DFT results

wurtzite InN, biaxially strained by -2.4% in the (112̄0) plane by MACE-MPA-0 (machine-learned potential) -> lowest optical phonon at the zone centre (negative if imaginary) 88.61 cm⁻¹